{"compound": "Sr-doped m-Hf₀.₇₅Zr₀.₂₅O₂ (P21/c), 3.12 cat% Sr, with 1.56% compensating O vacancies", "system": "no applied stress, one SQS realization with cell contents Hf₂₃Zr₈SrO₆₃", "method": "HSE06 on r²SCAN+rVV10 geometries", "remark": "not checked against measurements", "calculated band gap (counting any defect levels) [eV]": 5.27}
{"compound": "polar o-Hf₀.₂₅Zr₀.₇₅O₂ with 3.12% of the cations replaced by Ba and 1.56% of the O sites left vacant as compensation", "system": "σ = 0, Zr₂₄Hf₇BaO₆₃ SQS (one configuration), lowest path found for P reversal of 32 f.u., no constraint on the path", "method": "LDA", "remark": "not checked against measurements", "switching barrier [meV per formula unit]": 49.4}
{"compound": "GaN (gallium nitride)", "system": "Ga-site Sn neighboring a Ga-site vacancy (SnGa–VGa), 0 charge state, spin-1, near-Cs symmetry", "method": "PBEsol on HSE06 geometries", "net spin on all the Ga atoms [electrons]": 0.01, "net spin on all the N atoms [electrons]": 1.99, "net spin on all the Sn atoms [electrons]": 0.00}
{"compound": "rutile (titanium dioxide)", "system": "Ti-site Mg neighboring an interstitial H atom (Mg_Ti–Hᵢ), charge -1, C1 symmetry, local vibrational mode: the highest of 2, mainly a stretch of O-H", "method": "RPBE at r²SCAN's lattice", "remark": "the perfect host has unstable modes in r2SCAN", "harmonic wavenumber [cm-1]": 3465}
{"compound": "HF₂⁻-mediated Si–O bond breaking with NH₄⁺ participation in the SiO₂ model compound Si(OSiH₃)(OH)₂-OH in water", "system": "associative route in 1 M pre-associated etchant with 3 extra explicit solvent waters", "method": "PBE0-D3(BJ)/SMD//B3LYP-D4", "remark": "this method missed its lab check; the vibrations don't confirm a saddle", "Gibbs energy of the second transition state relative to the separated reactants (H transfer, 25 °C) [kJ/mol]": 37.0}
{"compound": "H₂F₃⁻-induced Si–O bond scission in Si(OSiH₃)(CH₃)₂–OSiH₃ (low-k OSG cluster model) in aqueous solution", "system": "3 additional explicit water molecules, 1 M etchant, associative mechanism", "method": "r²SCAN-D4/SMD//B3LYP-D4", "remark": "this method missed its lab check", "Gibbs energy of the reactant complex relative to the separated reactants (25 °C) [kJ/mol]": 30.2, "Gibbs energy of the first transition state relative to the separated reactants (Si-F forms and 2 H transfers, 25 °C) [kJ/mol]": 72.4, "Gibbs energy of the intermediate relative to the separated reactants (adduct, 25 °C) [kJ/mol]": 63.0, "Gibbs energy of the second transition state relative to the separated reactants (Si-O breaks, 25 °C) [kJ/mol]": 67.9, "Gibbs energy of the product complex relative to the separated reactants (25 °C) [kJ/mol]": 25.4}
{"compound": "OsSi (osmium monosilicide)", "space_group": "Pm3̄m", "system": "unsupported Ø 0.56 nm nanowire with [111] axial orientation, made, 10 atoms/cell, cell formula Os₅Si₅", "method": "PBEsol on rescaled r²SCAN geometries", "remark": "partly reconstructed from the ideal cut; its moments gain little, and may vanish with more k-points", "largest atomic magnetic moment [μB]": 0.43, "lowest atomic magnetic moment (negative if opposed to the largest) [μB]": 0.00, "net sum of the atomic magnetic moments (per 10-atom cell) [μB]": 1.04}
{"compound": "oxygen vacancy (V_O) in amorphous indium zinc oxide with In:Zn = 5:1", "system": "averaged across sites", "method": "DD-PBE0", "remark": "a learned potential made the glass; not checked against measurements; some of its traps are shallow in r2SCAN, and may ionise in a larger cell; leaves out sites that trap nothing; at some sites another trap is over 1 eV lower", "transition level below conduction band (+2/0) [eV]": -0.38}